Computed values

Crystal & Space group & Case & Method & Remark & Result \\
\hline
rhombohedral BaTiO$_3$ & - & - & r²SCAN & doubtful: it includes the strain energy of another functional's geometry & relative total energy (Amm2 phase taken as zero) -0.42 meV/atom \\
GaAlAsSb & No. 156 & - & revPBE & - & ΔE$_f$ -0.2 eV per atom \\
MoVP2 & Imm2 & - & SCAN & - & calculated E$_g$ 0.0 eV \\
Fe2RhPd3Ni2 & Pmmm & - & MACE-MPA-0 (machine-learned potential) & - & bulk modulus 179 GPa \\
Mg$_5$ZnO$_6$ & No. 12 & ε = -3.6% along [100], all other strain components zero & rigid-ion Morse (force field) & - & strain-induced change in total energy 13.39 meV/atom; uniaxial stress (tension positive) -13.59 GPa \\
Cu$_2$CdZnO$_4$ & No. 6 & - & SevenNet-l3i5 (machine-learned potential) & - & lowest ω$_{opt}$(Γ) (< 0 if imaginary) 45.56 cm^-1 \\
W3HfSe6Te2 & P-6m2 & - & optB88-vdW & - & electronic density of states near the Fermi level (within about 0.4 eV) 0.189 states/eV per atom \\
SnWO5 & Pm & -0.5% biaxial strain in the (001) plane & PET-OMat-S (machine-learned potential) & - & average volume per atom 14 A^3/atom \\
SrTiO3 & R3m & on the lattice of BaTiO3 & GGA-PBE & - & directionally averaged hole effective mass (harmonic mean) 1.422 m_0 \\
Hg$_2$SSe & No. 156 & +0.5% uniaxial deformation along [0001] & PET-MAD-S 1.6 (machine-learned potential) & - & average volume per atom 28 A^3/atom \\
In3GaSbAs3 & R3m & +1% biaxial strain in the (0001) plane & r2SCAN+D3(BJ) & - & strain-induced change in total energy 2.125 meV/atom; average of the two in-plane principal stresses (tension taken as positive) 1.227 GPa \\
ScMoMnCo & No. 99 & - & GGA-PBEsol & - & calculated E$_g$ 0.0 eV \\